DFT results

Cs2S2 (Immm), electrons by r²SCAN + spin-orbit coupling → (S²σ/τ)_max at T = 300 K 6.7 ×10¹⁰ W/(m K² s), (S²σ/τ)_max at T = 600 K 18 ×10¹⁰ W/(m K² s), (S²σ/τ)_max at T = 900 K 28 ×10¹⁰ W/(m K² s)